formula; theory; remark; result
a single Cu adatom on one layer of pseudomorphic Re on Ru(0001); transition-state theory on PBEsol with r2SCAN+rVV10's prefactor; "not checked against measurements; the added element's arrangement is assumed; only a scale, as the barrier is under 3 kT"; k_hop per path along the easiest direction (T = 400 °C) 1.8e+11 s⁻¹
a single Ru adatom on Cu(100) with a quarter monolayer of N; transition-state theory on PBEsol; "not checked against measurements; the added element's arrangement is assumed; the prefactor is assumed, and may be tenfold off"; "k_hop per path along the easiest direction (T = 25 °C) 0.0026 s⁻¹; k_hop per path along the easiest direction (T = 100 °C) 4.0 s⁻¹; k_hop per path along the easiest direction (T = 250 °C) 19000 s⁻¹; k_hop per path along the easiest direction (T = 400 °C) 2.2e+06 s⁻¹"